Within r²SCAN+U, Ca3Mn2CmO8 (space group P4mm, #99) is found to have a Ca-3d N(E_F) per eV per Ca atom of 0.004, a Mn-3d N(E_F) per eV per Mn atom of 0.22, a curium 6d projected DOS at the Fermi energy per eV per curium atom of 0.004, a curium 5f projected DOS at the Fermi energy per eV per curium atom of 0.005 and an O-2p N(E_F) per eV per O atom of 0.033. Within r2SCAN meta-GGA, PrAg2Si2 (space group I4/mmm) is found to have a Pr-5d N(E_F) per eV per Pr atom of 0.41, an Ag-4d N(E_F) per eV per Ag atom of 0.050 and a Si-3p N(E_F) per eV per Si atom of 0.23.